DFT results

Compound, Space group, Case, Functional, Remark, Electron effective mass m* [m_e]
C10H18Br2N4S2Sn, P-1, +2.4% uniaxial strain along [010], optB88-vdW, "doubtful: the cells may differ in a second way, such as a distortion that only some of them made, so their differences needn't come from the stated change", 4.13